We ran HSE06 on a substitutional Sb impurity at the Ge site in a sheet of GeTe (25% Sb doping) (remark: doubtful: the k-mesh, or the interpolation on it, may be too coarse) and found that its theoretical gap between the highest occupied and lowest unoccupied levels is 0.000 eV, its total spin moment per cell is 1 Bohr magnetons and its maximum local spin moment is 0.272 Bohr magnetons.